First-principles data

Calculations on HfZr3O8 (P-4m2, #115) (+4.5% shear, axes [001] and [110]) with PBE yield an E_strain of 0.619 meV per atom and a shear component of the stress tensor of 0.561 GPa.
Calculations on CsCl-type NdCd ((110) in-plane biaxial strain of -1%) with SevenNet-l3i5 (machine-learned potential) yield an E_strain of 1.553 meV per atom and a mean in-plane normal stress in the tension-positive convention of -0.877 GPa.
Calculations on Cd2Zn3S3Se2 (R3m, #160) (uniaxial strain ε = +3% along [0001]) with MACE-MPA-0+D3(BJ) (machine-learned potential) yield an E_strain of 5.994 meV per atom and a σ_uniaxial (tensile > 0) of 2.829 GPa.
Calculations on GeSiN2O (P21, #4) ((100) in-plane biaxial strain of +1.5%) with PBE yield an E_strain of 4.173 meV per atom and a mean in-plane normal stress in the tension-positive convention of 3.357 GPa.